[rev-vdW-DF2] CH2CHCH2 adsorbed on NiAl(110) exposing both Al and Ni atoms: shortest adsorbate-to-substrate C–Ni bond distance = 2.12 Å, shortest adsorbate-to-substrate C–Al bond distance = 2.08 Å, longest C-H bond length in the adsorbate = 1.10 Å, maximum C-C bond length within the adsorbate = 1.46 Å
[hybrid DFT (HSE06)] β-gallium oxide (C2/m), C atom occupying an O lattice site paired with a C atom occupying an O lattice site, most stable geometry for each charge state (remark: the supercell may bias an open shell's anisotropy; not checked against measurements): lowest principal value of the elastic dipole tensor for q = -1, EF = E_VBM (positive = expansive) = 0.5 eV, intermediate principal component of the defect elastic dipole in charge state -1, Fermi energy at the valence-band maximum, positive for a defect that expands the host = 12.1 eV, highest principal component of the elastic dipole tensor, P_max (charge state -1, Fermi level at the valence band maximum, positive for expansion of the host) = 12.9 eV
[r2SCAN on r2SCAN+rVV10 geometries] adsorbate-free Rh(111), C atom (bonded to 3 H and C; 6.5 Å above the adsorbate-free surface's top heavy atom) of intact adsorbed Si(OEt)4, at a coverage of 1.01/nm² (remark: the hole is probably overscreened in this small cell; a charge-transfer final state, so the main line may lie higher): Bader charge of C with the core hole (hole charge included) = -1.21 e, adsorbate's uptake of Bader electrons in response to core ionisation (overstates the charge transfer) = 0.75
[RPBE at r2SCAN's lattice] hafnon (hafnium silicate), H interstitial paired with a H interstitial, charge -2, C2 symmetry, local vibrational mode: the highest of 4, shared by the defect's H and H: harmonic frequency ω = 2105 1/cm
[PBEsol on rescaled r2SCAN geometries] NiSi (nickel monosilicide) (Pnma), self-supporting film (orientation (010), thickness 1.34 nm), number of atomic layers N = 8 (remark: not checked against measurements): formation energy per atom relative to the parent bulk crystal at 0 K = 0.237 eV/atom, (E − E_bulk)/A at 0 K (A the nominal surface area) = 2.14 J/m2
[r2SCAN-D4//PBE0-D3(BJ)] gas-phase reaction ZnMe2 + HF → ZnMeF + CH4 (remark: not checked against measurements; the barrier from the reactants' complex may be much higher): one-step enthalpic barrier at 298 K, measured from the isolated reactants = 18.2 kJ mol⁻¹
[scalar-relativistic Hartree-Fock] isolated Mg⁰–Hf⁰ atom pair, lowest electronic state found, relative to the separated-atom limit (remark: not checked against measurements; lacks spin-orbit coupling, which matters here): interatomic potential energy U(r) at r = 1.5 Å = 17.43 eV, interatomic potential energy U(r) at r = 1.6 Å = 12.78 eV, interatomic potential energy U(r) at r = 1.8 Å = 7.226 eV, interatomic potential energy U(r) at r = 2 Å = 4.162 eV, interatomic potential energy U(r) at r = 2.2 Å = 2.244 eV, interatomic potential energy U(r) at r = 2.4 Å = 1.205 eV
[PBE0-D3(BJ)/SMD//B3LYP-D4] aqueous cleavage of the Si-N bond of SiF3-N(SiH3)2 (a cluster model of silicon nitride) by HO2⁻ (keeping its O-O bond), 3 additional explicit H₂O, etchant at 1 mol L⁻¹, associative reaction path (remark: this method missed its lab check; the change with temperature is unreliable; ωB97M-V's Si-N barriers are far below those from measured etch rates): lg(k/s⁻¹) per bond from Eyring theory at 80 °C and c(etchant) = 1 mol/L = 1.6
[ωB97M-V//ωB97X-D3(BJ)] gas-phase reaction HfCp2Cl2 + B(OH)(OSiH3)2 → Hf(OB(OSiH3)2)CpCl2 + CpH, second reactant: a molecular model of boron's hydroxyl; surface modeled: silica (remark: not checked against measurements; part of the path wasn't followed, so the barrier may be higher): enthalpy barrier at 298 K with respect to the free reactants on the singlet potential energy surface = 70.6 kJ mol⁻¹
[LAK on r2SCAN geometries] amorphous InGaZnO4 cooled from the melt at 270 K/ps, O atom (bonded to 2 In and 1 Zn at 1.92 to 2.09 Å), quenched, defect-free, sample ID 5 (remark: such values missed their lab check; a learned potential made the glass): ¹⁷O C_Q = 4.87 MHz
[HSE06 on r2SCAN geometries] amorphous InGaZnO_x (In/Ga/Zn molar ratio 1/1/4), O atom (bonded to 2 In, 1 Ga and 1 Zn; 3.67 Å from the defect) at an O vacancy holding one H (charge +1; as H on metal; the missing O was bonded to 1 In and 3 Zn; nearest metals Zn at 1.7 Å, Zn at 1.9 Å, In at 2.2 Å, Zn at 2.5 Å and Ga at 3.6 Å) (remark: such values missed their lab check; a learned potential made the glass): ¹⁷O C_Q = -3.05 MHz
[optB88-vdW//r2SCAN+rVV10] clean ruthenium (0001) surface, reaction Mo(NMe2)4 → C8H23MoN4* + H* (by C-H scission; Mo(NMe2)4 = tetrakis(dimethylamido)molybdenum), cell footprint 1.01 nm² (remark: r2SCAN+rVV10 missed its lab check on barriers; crowded by its periodic images): reaction barrier from the adsorbed state = 0.38 eV, apparent activation energy relative to the separated reactants = -3.26 eV
[r2SCAN+rVV10 on rescaled r2SCAN geometries] W (tungsten) (Im-3m), S interstitial, P_S2 = 1 bar, solid solution only, compounds not considered (remark: not checked against measurements): log₁₀ solubility of S (S/host atomic ratio) at 100 °C = -78.3, log₁₀ solubility of S (S/host atomic ratio) at 400 °C = -45.6, log₁₀ solubility of S (S/host atomic ratio) at 800 °C = -30.3
[rev-vdW-DF2] amorphous SiO2 surface model (OH coverage = 4.1 nm⁻²), band of the C-H stretch of CH2 bonded to C and N (the higher in wavenumber of 2 such; one mode per cell) at the reacting site after the step O-H* + Hf(NEtMe)4 → O-Hf(NEtMe)3* + HNEtMe, cell covering 1.5 square nanometres (remark: such values missed their lab check in r2SCAN+rVV10; one small patch, and a learned potential made the glass; the product may have lower forms): harmonic frequency ω = 2900 1/cm
[transition-state theory on ωB97M-V//r2SCAN+rVV10] amorphous Al2O3 film surface with an areal OH density of 7.2/nm², reaction O-[C2H6ClSi]* + MoO2Cl2 → O-MoO2Cl* + [C2H6ClSi]Cl at a full inhibitor layer of dichlorodimethylsilane (bound by SiMe2Cl2 + H* → SiC2H6Cl* + HCl; 3.6 per nm²), 1.11 nm² periodic slab, gas held at 10 Pa (remark: not checked against measurements; one patch of a glass that a learned potential made; the slab has a lower form; with estimated vibrations): log10 of the net rate per site in s⁻¹ at 250 °C, ignoring competing reactions = -15.9, log10 of the net rate per site in s⁻¹ at 400 °C, ignoring competing reactions = -12.4, log10 of the net rate per site in s⁻¹ at 550 °C, ignoring competing reactions = -10.2
[HSE06 on r2SCAN+rVV10 geometries] Y-doped 180° (100) domain wall (Y on the Hf site) in the polar orthorhombic Pca2_1 phase of Hf0.5Zr0.5O2, cation-ordered (planes alternating along c), tetragonal pattern and polar-layer alignment preserved, q = -1 defect at (0, 0, 0) referred to the nonpolar parent cell, 51 Å² of boundary per defect (remark: not checked against measurements; the two domains differ here, though by symmetry they shouldn't; uncorrected for its images' field, which can attract the wall): absolute energy difference between the two domains = 0.029 eV
[DFT (r2SCAN)] GaN (gallium nitride), Ru interstitial, most stable geometry for each charge state (remark: not checked against measurements): V_rel (q = +2, EF = VBM) = 14.3 Å3, Ω_rel for q = +2 with EF at the conduction-band minimum = 25.8 Å3, biaxial strain coefficient of the formation energy ((001) plane, tensile strain positive) in charge state +2, Fermi energy at the valence-band maximum = -401 meV/%, strain derivative of the defect formation energy under uniaxial tension along [100], charge state +2, Fermi level at the VBM = -135 meV/%
[DLPNO-CCSD(T)/CBS//B3LYP-D4 plus ωB97M-V/SMD solvation] rupture of the silicon–carbon bond of the low-k organosilicate model compound SiF3-CH3 by the HF2⁻ anion in an aqueous medium, 1 further explicit water, etchant at 1 mol/L, an alternative to the lowest path found, associative path (remark: this method missed its lab check; with so few waters the separated reactants lie too high, so the etchant seems too reactive): free energy of activation ΔG_act (25 °C, max. rise from reactants or any prior minimum) = 137.5 kJ mol⁻¹
[CCSD(T)//PBE0-D3(BJ)] gas-phase reaction WOF4(NHMe2) → WOF4 + HNMe2: BDE_298 = 127.3 kJ mol⁻¹
[DFT-LDA] HfO2 in the polar orthorhombic Pca2_1 structure with Ce replacing 6.25% of the cations, the dopants filling adjacent (001) cation planes of the polar phase in turn, Hf30Ce2O64 cell at its equilibrium lattice parameters: mean static k value at fixed strain = 22.5, ε11^S (static, a = long axis) = 20.1, constant-strain static dielectric constant, b-axis component = 24.5, static k value along the polar c axis at fixed strain = 22.9
[PBE0-D3(BJ)] gas-phase reaction BCl2(OEt) → BCl2(OH) + C2H4: modulus of the imaginary harmonic frequency of the transition structure = 1414 1/cm, breaking C-H bond length in the transition state = 1.284 Å, breaking O-C bond length in the transition state = 2.106 Å, O-H distance of the forming bond at the TS = 1.404 Å
[DFT-LDA] Ga-substituted wurtzite Al0.75Sc0.25N (8.33% cation-site substitution), no applied stress, one SQS realization with cell contents Al32Sc12Ga4N48 (remark: the same calculation in HSE06 missed its lab check): calculated E_gap (counting any defect levels) = 3.43 eV
[scalar-relativistic PBE0] an isolated pair of neutral Br atoms, lowest electronic state found, relative to the separate atoms (remark: not checked against measurements): interatomic potential energy U(r) at r = 2.2 Å = -2.198 eV
[LDA on r2SCAN+rVV10 geometries] freestanding (111)-oriented ZrO2 thin film 5 cation layers thick, cut from the ferroelectric orthorhombic Pca2_1 phase, polar axis along c, 5 H2O adsorbed on each surface per 46 Å² cell (remark: not checked against measurements; some molecules are loosely bound and turn easily; sensitive to the arrangement of H): vacuum level (VL) offset of the +P face with respect to the −P face = -1.90 eV
[DFT (r2SCAN)] amorphous In-Ga-O with In:Ga = 1:1, O atom (bonded to 1 In and 3 Ga at 1.89 to 2.20 Å), quenched, defect-free, sample ID 3 (remark: such values missed their lab check; a learned potential made the glass; the sign means little, as η is near 1): ¹⁷O C_Q = -2.12 MHz, asymmetry parameter of the nuclear quadrupole interaction = 0.97
[PBE0-D3(BJ)] gaseous Co(CO)3(NO): dipole moment = 0.15 D, orbital energy of the HOMO = -7.12 eV, calculated H-L gap = 5.08 eV, zero-point correction = 85.8 kJ mol⁻¹, standard absolute molar entropy, 298 K = 400 J/(mol K), ω of the strongest IR band (harmonic) = 2138 1/cm
[r2SCAN-D4//ωB97X-D3(BJ)] gas-phase dissociative ionization e⁻ + Cu(acac)(CO) → Cu(CO) + acac⁺ (rearranged) + 2 e⁻, acac: acetylacetonato (remark: not checked against measurements): 0 K thermochemical threshold energy = 13.02 eV
[r2SCAN+rVV10//rev-vdW-DF2] loss of one H atom from adsorbed N2H4 to the Mo(110) surface, leaving NH2NH* and H*, at a bromine precoverage of 6.2 atoms per nm², 1.12 nm² of surface per periodic cell (remark: the same calculation in rev-vdW-DF2 missed its lab check on clean surfaces' barriers; any barrier to entering the layer is left out): apparent activation energy relative to the gas-phase reactant = -0.84 eV
[optB88-vdW//rev-vdW-DF2] C2H2(ads) → CHC(ads) + H(ads) on Si-terminated tetragonal MoSi2(112) (remark: the same calculation in rev-vdW-DF2 missed its lab check): forward activation barrier from the adsorbed reactant = 0.99 eV, apparent activation energy relative to the gas-phase reactant = -1.25 eV
[DFT-LDA] La/F co-substituted anatase TiO2 with 1 La on the Ti sublattice and 1 F on the O sublattice per 16 f.u., minimum-energy configuration among those sampled, fully optimized, Pm symmetry, axes as in undistorted anatase, ordered a ≤ b (remark: the same calculation in r2SCAN+rVV10 missed its lab check; the cell is polar, so this may be a frozen ferroelectric's response): frequency of the a-polarised soft phonon = 240 1/cm, soft-mode frequency (E ∥ b) = 245 1/cm, soft-mode frequency ωs in the c direction = 313 1/cm, fractional soft-mode contribution to ε_ion along a = 0.30, fractional soft-mode contribution to ε_ion along b = 0.21, soft-mode fraction of the ionic dielectric tensor component ε_ion,cc = 0.32
[ωB97M-V without VV10//ωB97X-D3(BJ)] gaseous SiOI, name: iodooxosilicon: dipole moment = 3.19 D
[transition-state theory on rev-vdW-DF2//r2SCAN+rVV10] clean cobalt (0001) surface, reaction Ru(tmm)(CO)3 → Ru(tmm)(CO)2* + CO* (Ru(tmm)(CO)3 = tricarbonyl(trimethylenemethane)ruthenium) at a full inhibitor layer of acetylacetone (enol) (bound by Hacac → C5H7O2* + ½ H2; 2.7 per nm²), less one molecule per cell,, 1.47 nm² periodic slab, gas held at 10 Pa (remark: not checked against measurements; a higher saddle may lie on the way; from a constrained structure, not a true saddle; the product can fall back, so it assumes a further step that takes 1 s; with estimated vibrations): log10 of the net rate per site in s⁻¹ at 150 °C, ignoring competing reactions = -5.8, log10 of the net rate per site in s⁻¹ at 250 °C, ignoring competing reactions = -4.9, log10 of the net rate per site in s⁻¹ at 350 °C, ignoring competing reactions = -4.3